DFT results

r2SCAN+D4 predicts that ferroselite (FeSe2) has a longitudinal speed of sound of 6.06 km/s, a transverse speed of sound of 3.79 km/s and a Debye temperature of 489 K. When FeSe2 (Pnnm) is measured, the Debye temperature is 366 K (calorimetric, low-temperature limit).